* amorphous InGaZnO4, O vacancy (charge +1; the missing O was bonded to 2 Ga and 1 Zn; nearest metals Ga at 1.7 Å, Ga at 1.8 Å, Zn at 2.0 Å, In at 3.7 Å and Zn at 3.8 Å): LAK on r2SCAN geometries (remark: not checked against measurements; a learned potential made the glass; this form is never the stable one in HSE06) square root of the second central moment of the full EPR spectrum due to In, Ga and H hyperfine interactions 58.7 mT, standard deviation σ of the entire In, Ga and H hyperfine pattern in ESR after removing the nucleus with the largest contribution 38.9 mT, fractional spin participation ratio in a supercell of approximately 170 atoms 0.053
* As-doped 2H-WSe2 (P63/mmc) with 1.56% of Se sites substituted (5.0×10²⁰ cm⁻³), non-SOC calculation, bulk layered phase, ordered array of charge-neutral dopants, undoped lattice constants from r2SCAN+rVV10: TASK on r2SCAN+rVV10 geometries (remark: not checked against measurements) calculated band gap E_g of the undoped host 1.395 eV
* (111)-oriented Si slab terminated with one H per top atom and then given 7.8 F-for-H substitutions per nm², recoil ejection of F from the surface, outermost F coordinated to 1 Si of the surface, kicked straight out along the normal, lateral cell area 1.15 nm², 0 K: r2SCAN molecular dynamics (remark: not checked against measurements) outward kinetic energy of the emitted fluorine atom far from the surface, estimated for a recoil of 6.778 eV 0.15 eV, outward kinetic energy of the emitted fluorine atom far from the surface, estimated for a recoil of 8.312 eV 1.99 eV
* loss of one H atom from adsorbed CH3CH2CH2 to the Ru(10-11) surface, leaving CH3CHCH2* and H*: rev-vdW-DF2 (remark: this method missed its lab check) activation energy from the adsorbed reactant 0.18 eV
* the gas-phase reaction AsH2(OEt) → AsH3 + MeCHO: PBE0-D3(BJ) magnitude of the imaginary frequency at the transition state 1088 cm^-1, breaking C-H bond length in the transition state 1.278 angstrom, breaking As-O bond length in the transition state 2.138 angstrom, TS As-H bond distance (bond being made) 1.747 angstrom
* gaseous SnMe(OMe)2, name: dimethoxo(methyl)tin: ωB97X-D3(BJ) zero-point vibrational energy 3.233 eV
* wurtzite GaN with Ca on 16.7% of the cation sites and Ti on 16.7% of the cation sites, (0001) film at +2% biaxial strain, one quasi-random Ga32Ca8Ti8N48 cell, single domain: LDA (remark: not checked against measurements) stress-form piezoelectric constant (e33) 1.67 C m⁻², stress-form piezoelectric constant (e31) -0.31 C m⁻², stress-form piezoelectric constant (e15) -0.18 C m⁻², effective e31 of a clamped film -1.15 C m⁻²
* wurtzite AlN alloyed with Lu at 33.3% of the cation sites, biaxially strained (-2%) (0001) film, single Al32Lu16N48 SQS, coherent polarization reversal through the layered hexagonal phase: HSE06 on r2SCAN+rVV10 geometries calculated E_g (at the transition state) 2.93 eV
* non-crystalline Si3N4 with 4.3 surface NH2 and 4.3 surface NH per square nanometer, reaction N-H* + Hf(MeCp)2Me(OMe) → N-Hf(MeCp)2Me* + MeOH (Hf(MeCp)2Me(OMe) = methoxo(methyl)bis(methylcyclopentadienyl)hafnium) at a full inhibitor layer of acetylacetone (enol) (bound by Hacac + NH2* → C5H7O2* + NH3; 3.4 per nm²), less one molecule per cell,, 10 Pa gas pressure, 1.16 nm² cell: transition-state theory on optB88-vdW//r2SCAN+rVV10 (remark: not checked against measurements; a higher saddle may lie on the way; a spectator ligand has slipped on or left its metal; its edge-sharing tetrahedra may be unusually reactive; one patch of a glass that a learned potential made; the slab has a lower form; with estimated vibrations) log10 of the net rate per site in s⁻¹ at 150 °C, for this reaction in the absence of competing ones -31.3, log10 of the net rate per site in s⁻¹ at 250 °C, for this reaction in the absence of competing ones -26.3, log10 of the net rate per site in s⁻¹ at 350 °C, for this reaction in the absence of competing ones -22.8
* α-cristobalite SiO2(101) surface with 4.9 single silanol groups per nm², O atom (in C8H21HfN2O; bonded to H and Hf; accepting an H bond from O) of the adsorbed product of the step O-Hf(NEt2)3* + H2O → O-Hf(NEt2)2(OH)* + HNEt2 (earlier: Hf(NEt2)4 binds at O-H and loses NEt2 as HNEt2), adsorption density 0.61 nm⁻²: PBEsol ΔSCF on r2SCAN+rVV10 geometries (remark: not checked against measurements; the product may have lower forms) O 1s binding energy shift relative to O bonded to 2 H in gas-phase H2O -2.83 eV
* the reaction SiIN(C(CH3)(NCH(CH3)2))(CH(CH3)2)* → SiN(C(CH3)(NCH(CH3)2))(CH(CH3)2)* + I* on Si-terminated NiSi2(111): harmonic transition-state theory on optB88-vdW//rev-vdW-DF2 (remark: the same calculation in rev-vdW-DF2 missed its lab check on barriers) log10(k_f/s⁻¹) at 200 °C 9.5, log10(k_f/s⁻¹) at 300 °C 10.0, log10(k_f/s⁻¹) at 400 °C 10.5, log10 of the backward rate constant in site⁻¹ s⁻¹ at 300 °C and unit coverages 8.1
* monoclinic (P21/c) ZrO2 with Ge on 6.25% of the cation sites, clamped to the polar phase's (001) plane at +1% biaxial strain, in its own lowest orientation, one quasi-random Zr30Ge2O64 cell: HSE06 on r2SCAN+rVV10 geometries (remark: not checked against measurements) calculated E_g (counting any defect levels) 5.24 eV